Computed values

We ran DFT (PBEsol) on YAu2Zn5 [C2/m, No. 12] and found that its calculated band gap Eg is 0.00 eV.
When neutral antisite tin on the niobium sublattice (SnNb) (14-fold site) in Nb4Sn3 [I4/mmm, No. 139] (35-atom cell, Nb-rich) is calculated with DFT (r2SCAN), the formation enthalpy is 2.28 eV.
When the (100) surface of AlB2N2P [I-4m2] (7.4 Å film) is calculated with HISS, the calculated band gap Eg is 1.41 eV.
When CaAg4Zn2 [I4/mmm] is calculated with DFT (PBEsol) (remark: without LO-TO splitting), the highest Γ-point phonon frequency is 198 cm⁻¹.
In experiments on undoped CuTa2O6 (phase not stated), the band gap is 2.4 eV. When a titanium substitutional on tantalum (TiTa) in CuTa2O6 [Imm2, No. 44] (1 in 8) is calculated with r2SCAN0, the calculated width of the largest electronic gap close to EF is 3.037 eV, the calculated HOMO-LUMO gap is 3.037 eV, the total spin magnetic moment of the cell is 3 μ_B and the highest spin magnetic moment among all atomic sites is 0.808 μ_B.
We ran Stillinger-Weber (force field) on HgZn2S2Se [P3m1, No. 156] and found that its c44 is 29.54 GPa, its Hill-averaged Poisson ratio is 0.325, its longitudinal sound velocity vl (polycrystalline) is 4.510 km s⁻¹, its transverse sound velocity vt of the polycrystalline aggregate is 2.298 km s⁻¹ and its ΘD (elastic) is 270.9 K.
We ran DFT (PBEsol) on Sr2ZnNBi [P21/m, No. 11] and found that its V/N is 25.1 Å3/atom.
When Pb2AuI7 [P-1] is calculated with LAK, the calculated HOMO-LUMO gap is 1.295 eV.